Computed values

With r²SCAN + spin-orbit coupling, we obtain for Sc<sub>5</sub>Co<sub>2</sub>Pt in I4/mcm, No. 140 a MAE per unit volume of -2.49 MJ/m³ and an E<sub>MAE</sub> of -1.2 meV per magnetic atom.
Calculations on CoIr in P4/mmm with r²SCAN + spin-orbit coupling yield a MAE per unit volume of 9.83 MJ/m³ and an E<sub>MAE</sub> of 1.5 meV per magnetic atom.
With r²SCAN + spin-orbit coupling, we obtain for Fe<sub>6</sub>ZnGe<sub>6</sub> in P6/mmm, No. 191 a MAE per unit volume of -0.63 MJ/m³ and an E<sub>MAE</sub> of -0.12 meV per magnetic atom.
Calculations on MnIn(BF<sub>4</sub>)F<sub>2</sub> in C2, No. 5 with r²SCAN + spin-orbit coupling yield a MAE per unit volume of 0.0007 MJ/m³ and an E<sub>MAE</sub> of 0.0007 meV per magnetic atom.
Calculations on TiNbMoCo in F-43m with r²SCAN + spin-orbit coupling yield a MAE per unit volume of -0.29 MJ/m³ and an E<sub>MAE</sub> of -0.11 meV per magnetic atom.
With r²SCAN + spin-orbit coupling, we obtain for NiIr<sub>2</sub>Pt in P4mm, No. 99 a MAE per unit volume of -4.38 MJ/m³ and an E<sub>MAE</sub> of -1.5 meV per magnetic atom.
With r²SCAN + spin-orbit coupling, we obtain for AuVSe2 in P63/mmc a MAE per unit volume of -0.50 MJ/m³ and an E<sub>MAE</sub> of -0.26 meV per magnetic atom.
Calculations on Na<sub>4</sub>LiVCl<sub>8</sub> in Cmmm, No. 65 with r²SCAN + spin-orbit coupling yield a MAE per unit volume of 0.0005 MJ/m³ and an E<sub>MAE</sub> of 0.0010 meV per magnetic atom.
Calculations on Fe<sub>5</sub>NiIr<sub>4</sub> in P4/mmm, No. 123 with r²SCAN + spin-orbit coupling yield a MAE per unit volume of 7.23 MJ/m³ and an E<sub>MAE</sub> of 1.2 meV per magnetic atom.
Calculations on Sr<sub>2</sub>MgIrO<sub>6</sub> in I4/m, No. 87 with r²SCAN + spin-orbit coupling yield a MAE per unit volume of 3.70 MJ/m³ and an E<sub>MAE</sub> of 2.8 meV per magnetic atom.
Calculations on Sc<sub>3</sub>Co<sub>7</sub>Al<sub>2</sub> in R-3m, No. 166 with r²SCAN + spin-orbit coupling yield a MAE per unit volume of 0.10 MJ/m³ and an E<sub>MAE</sub> of 0.015 meV per magnetic atom.
Calculations on NiPt<sub>3</sub>Zn<sub>2</sub> in P4/mmm, No. 123 with r²SCAN + spin-orbit coupling yield a MAE per unit volume of 3.95 MJ/m³ and an E<sub>MAE</sub> of 2.0 meV per magnetic atom.
Calculations on MnIn<sub>2</sub>F<sub>8</sub> in C2/m, No. 12 with r²SCAN + spin-orbit coupling yield a MAE per unit volume of 0.016 MJ/m³ and an E<sub>MAE</sub> of 0.015 meV per magnetic atom.
Calculations on MnFe4Pd15 in P4/mmm with r²SCAN + spin-orbit coupling yield a MAE per unit volume of 0.029 MJ/m³ and an E<sub>MAE</sub> of 0.010 meV per magnetic atom.
Calculations on YFe<sub>2</sub>Al in Pmma, No. 51 with r²SCAN + spin-orbit coupling yield a MAE per unit volume of 0.39 MJ/m³, an E<sub>MAE</sub> of 0.085 meV per magnetic atom, a μ₀H_K of 1.4 T, a κ (magnetic hardness) of 0.98 and a theoretical (BH)_max of 101 kJ/m³.
Calculations on Y<sub>3</sub>Ni<sub>7</sub>Pd<sub>2</sub> in R-3m, No. 166 with r²SCAN + spin-orbit coupling yield a MAE per unit volume of -0.068 MJ/m³ and an E<sub>MAE</sub> of -0.011 meV per magnetic atom.
With r²SCAN + spin-orbit coupling, we obtain for C<sub>18</sub>H<sub>32</sub>MnN<sub>2</sub>O<sub>8</sub>P<sub>2</sub> in P-1, No. 2 a MAE per unit volume of 0.0003 MJ/m³ and an E<sub>MAE</sub> of 0.0010 meV per magnetic atom.
With r²SCAN + spin-orbit coupling, we obtain for Nb<sub>2</sub>Fe<sub>3</sub>Ni in P6<sub>3</sub>/mmc, No. 194 a MAE per unit volume of 1.44 MJ/m³ and an E<sub>MAE</sub> of 0.24 meV per magnetic atom.
With r²SCAN + spin-orbit coupling, we obtain for Mn<sub>2</sub>Co<sub>2</sub>Pd<sub>2</sub>GaAl in P-4m2, No. 115 a MAE per unit volume of 0.028 MJ/m³ and an E<sub>MAE</sub> of 0.0047 meV per magnetic atom.
With r²SCAN + spin-orbit coupling, we obtain for Ti<sub>3</sub>FeCo<sub>2</sub> in P-3m1, No. 164 a MAE per unit volume of 0.019 MJ/m³, an E<sub>MAE</sub> of 0.0031 meV per magnetic atom, a μ₀H_K of 0.18 T, a κ (magnetic hardness) of 0.57 and a theoretical (BH)_max of 14 kJ/m³.
With r²SCAN + spin-orbit coupling, we obtain for Ti<sub>3</sub>Mn<sub>4</sub>Al in P4/mmm, No. 123 a MAE per unit volume of -0.31 MJ/m³ and an E<sub>MAE</sub> of -0.055 meV per magnetic atom.
Calculations on Co5RhGa6 in Cmmm with r²SCAN + spin-orbit coupling yield a MAE per unit volume of 0.0095 MJ/m³ and an E<sub>MAE</sub> of 0.0017 meV per magnetic atom.
Calculations on VMn4Co10Si5 in R-3m with r²SCAN + spin-orbit coupling yield a MAE per unit volume of -0.065 MJ/m³ and an E<sub>MAE</sub> of -0.0064 meV per magnetic atom.
With r²SCAN + spin-orbit coupling, we obtain for Mo3Fe in Cmmm a MAE per unit volume of 0.60 MJ/m³ and an E<sub>MAE</sub> of 0.22 meV per magnetic atom.
With r²SCAN + spin-orbit coupling, we obtain for CaFe4As3 in Pnma a MAE per unit volume of 0.030 MJ/m³ and an E<sub>MAE</sub> of 0.0062 meV per magnetic atom.
With r²SCAN + spin-orbit coupling, we obtain for C<sub>14</sub>H<sub>14</sub>MnN<sub>10</sub> in P-1, No. 2 a MAE per unit volume of 0.0021 MJ/m³ and an E<sub>MAE</sub> of 0.0049 meV per magnetic atom.
Calculations on CuMnSe<sub>2</sub> in P-42m, No. 111 with r²SCAN + spin-orbit coupling yield a MAE per unit volume of 0.59 MJ/m³, an E<sub>MAE</sub> of 0.33 meV per magnetic atom, a μ₀H_K of 2.9 T, a κ (magnetic hardness) of 1.66 and a theoretical (BH)_max of 54 kJ/m³.
Calculations on FeCu<sub>8</sub> in I4/mmm, No. 139 with r²SCAN + spin-orbit coupling yield a MAE per unit volume of 0.25 MJ/m³ and an E<sub>MAE</sub> of 0.16 meV per magnetic atom.
Calculations on CoRh2Ir in I4/mmm with r²SCAN + spin-orbit coupling yield a MAE per unit volume of -5.65 MJ/m³ and an E<sub>MAE</sub> of -1.9 meV per magnetic atom.
Calculations on La<sub>2</sub>MnRhO<sub>6</sub> in C2/m, No. 12 with r²SCAN + spin-orbit coupling yield a MAE per unit volume of 0.37 MJ/m³ and an E<sub>MAE</sub> of 0.29 meV per magnetic atom.
Calculations on Ti<sub>4</sub>FeIr in P4/mmm, No. 123 with r²SCAN + spin-orbit coupling yield a MAE per unit volume of 0.22 MJ/m³ and an E<sub>MAE</sub> of 0.12 meV per magnetic atom.
Calculations on CoPt<sub>2</sub>Zn in I4/mmm, No. 139 with r²SCAN + spin-orbit coupling yield a MAE per unit volume of -0.78 MJ/m³ and an E<sub>MAE</sub> of -0.27 meV per magnetic atom.